DFT results

interstitial H in amorphous In-Ga-Zn oxide (In:Ga:Zn = 2:2:1), 168-atom sample no. 3 by r2SCAN + transition-state theory (remark: a learned potential made the glass; the activation energy is too high, to judge by measurements) → log10 of the defect's diffusivity in cm²/s (at 100 °C, Fermi level at the conduction band minimum, with trapping at charge -1) -18.1, log10 of the defect's diffusivity in cm²/s (at 200 °C, Fermi level at the conduction band minimum, with trapping at charge -1) -14.6
H at an interstitial site in low-density amorphous InGaZnO4, ρ = 5.24 g cm⁻³, mean over samples by r2SCAN + transition-state theory (remark: a learned potential made the glass; the activation energy is too high, to judge by measurements) → log10 of the defect's diffusivity in cm²/s (charge +1, at 100 °C) -17.5, log10 of the defect's diffusivity in cm²/s (charge +1, at 200 °C) -14.2, log10 of the defect's diffusivity in cm²/s (charge +1, at 300 °C) -12.1, log10 of the defect's diffusivity in cm²/s (charge +1, at 400 °C) -10.7